DFT results

## CuAu-ordered Ga2PAs (P-4m2), neutral O interstitial (O_i), simulation box of 32 atoms
HSE06@PBE results
calculated width of the largest electronic gap close to EF: 1.910 eV
calculated energy gap between occupied and unoccupied states: 1.910 eV
experiment: undoped GaP0.5As0.5 (alloy, F-43m): band gap = 2.05 eV